DFT results

formula	space group	case	method	remark	result	observed
Nb-Mo compound Nb₅Mo₃	P4/mmm	(110) surface plane, film 11.3 angstroms in thickness	SevenNet-0 (machine-learned potential)	-	surface energy γ 2.4 J m⁻²	-
Au-Cu-Sn compound AuCu₅Sn₆	R3̄	-	PBEsol	-	density of states within about 0.4 eV of the Fermi energy 0.330 states/eV per atom	-
GaAs (gallium arsenide)	P4₂/mnm	(100) surface plane, film 10.4 angstroms in thickness	r2SCAN+D3(BJ)	-	CBM depth below vacuum 3.9 eV	GaAs (F-43m): electron affinity 4 eV (single crystal, (100) face, photoemission yield spectroscopy)
cobalt iridium silicide (CoIrSi₄)	P4/mmm	Au-on-Ir substitution (AuIr), 1/4 substitution	PBEsol	-	density of states within about 0.4 eV of the Fermi energy 0.280 states/eV per atom	-
FeIr5In4	P4/mmm	(101) surface, 11.9 Å film	HSE06	-	density of states within about 0.2 eV of the Fermi energy 0.355 states/eV per atom; spin polarization around the Fermi energy -10.63 %; largest atomic spin magnetic moment 3.607 μ_B	-
HfN (hafnium nitride)	P6₃/mmc	neutral Hf vacancy (VHf), supercell size: 36 atoms, chemical potential limit: N-rich	HSE06	doubtful: it includes the strain energy of another functional's geometry	E_f 0.1 eV	-
hafnium titanium selenide (HfTiSe₄)	P2/m	Sb-on-Ti substitution (SbTi), 1/4 substitution	r2SCAN	doubtful: it includes the strain energy of another functional's geometry	substitution energy E_sub 3.6 eV	-
nickel germanide (Ni₅Ge)	C2/m	(100) surface plane, film 3.7 angstroms in thickness	PBEsol+DMFT	-	largest paramagnetic-state d-shell local moment at long times 0.359 μ_B; largest instantaneous d-shell moment m_inst 1.008 μ_B; quasiparticle mass enhancement factor m*/mb 2.574	-
copper cobalt selenide (Cu₃CoSe₄)	P4̄3m	-	TM	-	total magnetic moment per atom 0.2 Bohr magnetons per atom	-
Hf4Ru3Ir	I4/mmm	(100) surface, 6.8 Å film	PBEsol	-	density of states within about 0.2 eV of the Fermi energy 0.622 states/eV per atom	-
trirutile lithium hexafluorogermanate(001) slab	-	film 8.8 angstroms in thickness	N12	-	IP 8.6 eV	-
InAs (indium arsenide)	P4₂/mnm	(001) surface plane, film 4.3 angstroms in thickness	HSE06	-	theoretical minimum direct band gap 2.351 eV	bulk InAs (sphalerite, F-43m): band gap 0.36 eV (at Γ)